Simulation summary

TiNb$_2$Mo (#123) was studied in DFT-r2SCAN, where its real relative permittivity (n² − k²) at 633 nm equals -1.8 and its absorptive part ε$_2$ of the complex permittivity for 633 nm light equals 24.
Within DFT-r2SCAN, Cu$_2$PtSi (#44) is found to have a real relative permittivity (n² − k²) at 633 nm of -6.7 and an absorptive part ε$_2$ of the complex permittivity for 633 nm light of 21.
Y2Ru2Al (Immm) was studied in DFT-r2SCAN, where its real relative permittivity (n² − k²) at 633 nm equals 1.6 and its absorptive part ε$_2$ of the complex permittivity for 633 nm light equals 16.
Within DFT-r2SCAN, ScIrPdIn (#216) is found to have a real relative permittivity (n² − k²) at 633 nm of -1.3 and an absorptive part ε$_2$ of the complex permittivity for 633 nm light of 11.